Q: What does LDA give for a neutral Te vacancy (next to 6 Sb) in BiSbTe3 in C2/m (30-atom cell, from the pure elements)?
A: The formation energy is 2.00 eV.

Task: estimate the PBE result for a neutral Ge vacancy (site 1 of 2) in Ge5SiN8 in I-4 (28-atom cell, from the pure elements).
Answer: formation energy 7.58 eV

Task: estimate the MACE-MPA-0 (machine-learned potential) result for the neutral point defect O_i in HgNa6Sb in P-6m2, hexagonal (pure-element reservoirs, 24-atom supercell).
Answer: formation energy -3.94 eV

Q: What does MACE-MPA-0 (machine-learned potential) give for the neutral point defect V_In in corundum-type indium oxide (O-rich limit, 30-atom supercell)?
A: The formation energy is 3.48 eV.

Q: What does AM05 give for a neutral Mg vacancy in Sc2MgO4 in Fd-3m (28-atom cell, from the pure elements) (remark: doubtful: it includes the strain energy of another functional's geometry)?
A: The formation energy is 9.03 eV.

Task: estimate the SCAN result for a neutral Co vacancy (14-fold site) in Sr2Co2O5 in P4/mmm (36-atom cell, from the pure elements) (remark: doubtful: it includes the strain energy of another functional's geometry).
Answer: formation energy 3.30 eV

Task: estimate the PET-MAD-S 1.6 (machine-learned potential) result for the neutral point defect V_Se (site 3 of 3) in MoSSe3W in P3m1, trigonal (pure-element reservoirs, 24-atom supercell) (remark: doubtful: it includes the strain energy of another functional's geometry).
Answer: formation energy 3.04 eV

Task: estimate the PBEsol result for the neutral point defect O_i in cuprous oxide (Cu2O) in Pn-3m, cubic (Cu-rich limit, 24-atom supercell).
Answer: formation energy 1.16 eV

Task: estimate the LDA result for the neutral point defect H_i in alumina (Al2O3) in R-3, rhombohedral (O-rich limit, 40-atom supercell).
Answer: formation energy 4.19 eV

Task: estimate the PBEsol result for the neutral point defect V_Al (site 1 of 6) in Al6N5P in P3m1, trigonal (pure-element reservoirs, 36-atom supercell).
Answer: formation energy 5.91 eV

Q: What does vdW-DF-cx give for the neutral point defect V_Si (next to 4 Si) in Ge3Si4Sn in P3m1, trigonal (pure-element reservoirs, 32-atom supercell) (remark: doubtful: it includes the strain energy of another functional's geometry)?
A: The formation energy is 3.00 eV.

Q: What does PBE give for the neutral point defect Al_i in Al2GaIn3P6 in P-4m2, tetragonal (pure-element reservoirs, 24-atom supercell)?
A: The formation energy is 3.15 eV.

Q: What does rSCAN give for the neutral point defect H_i in magnesium germanium nitride (MgGeN2) in R-3m, rhombohedral (pure-element reservoirs, 28-atom supercell) (remark: doubtful: it includes the strain energy of another functional's geometry)?
A: The formation energy is 2.73 eV.

Q: What does PBE give for the neutral point defect Nb_i in C4Nb3Ta in P-6m2, hexagonal (pure-element reservoirs, 32-atom supercell)?
A: The formation energy is 4.21 eV.

Q: What does r²SCAN give for the neutral point defect V_As (site 1 of 4) in As4In5P in Cm, monoclinic (pure-element reservoirs, 30-atom supercell) (remark: doubtful)?
A: The formation energy is 2.88 eV.

Q: What does PBEsol give for the neutral point defect O_i in rutile-type zirconia (O-rich limit, 24-atom supercell)?
A: The formation energy is 1.09 eV.

Task: estimate the PBEsol result for the neutral point defect Mg_Hf in B4HfMg in Pmmm, orthorhombic (pure-element reservoirs, 24-atom supercell).
Answer: formation energy 2.62 eV

Task: estimate the r²SCAN result for a neutral Si vacancy in beta-Si3N4 in P63/m (28-atom cell, Si-rich) (remark: doubtful: it includes the strain energy of another functional's geometry).
Answer: formation energy 12.06 eV

Task: estimate the PBEsol result for the neutral point defect Cu_Ru in Al4CuRu in R-3m, rhombohedral (pure-element reservoirs, 24-atom supercell) (remark: doubtful: it includes the strain energy of another functional's geometry).
Answer: formation energy 0.36 eV

Q: What does MACE-MPA-0+D3(BJ) (machine-learned potential) give for the neutral point defect Te_i in Al2CTe in R3m, rhombohedral (pure-element reservoirs, 28-atom supercell)?
A: The formation energy is 1.76 eV.

Task: estimate the MACE-MPA-0 (machine-learned potential) result for a neutral Ti vacancy (site 1 of 3) in TaTi3Si4 in Pmmm (32-atom cell, from the pure elements).
Answer: formation energy 1.72 eV

Q: What does PBE give for the neutral point defect V_Ta in tantalum disilicide (TaSi2) in P3212, trigonal (Si-rich limit, 27-atom supercell)?
A: The formation energy is 1.96 eV.

Task: estimate the PBEsol result for the neutral point defect V_Mo in MoN4Nb2Ti in Pmm2, orthorhombic (pure-element reservoirs, 32-atom supercell).
Answer: formation energy 0.92 eV

Task: estimate the r²SCAN result for a neutral S interstitial in Pb2SnS2Te in P3m1 (24-atom cell, from the pure elements) (remark: doubtful: it includes the strain energy of another functional's geometry).
Answer: formation energy 1.16 eV